Calculated properties

Y3Ga2Ge2 (yttrium gallium germanide) [C2/m, monoclinic] by AM05 => density of states within about 0.4 eV of the Fermi level 0.557 states/eV per atom
V2Cr3 [I4/mmm], Ta substituting for V, 1 in 10 by HSE06 => density of states within about 0.4 eV of the Fermi level 0.562 states/eV per atom
MnNi5Se8 (manganese nickel selenide) [I-4m2, tetragonal] by PBEsol => density of states within about 0.4 eV of the Fermi level 0.620 states/eV per atom, spin polarisation near the Fermi level -13.73 %, largest spin moment on one atom 1.567 μB
Nb2RuCo3 intermetallic [P63/mmc, hexagonal] by PBEsol => density of states within about 0.4 eV of the Fermi level 1.286 states/eV per atom, spin polarisation near the Fermi level -3.50 %, largest spin moment on one atom 0.315 μB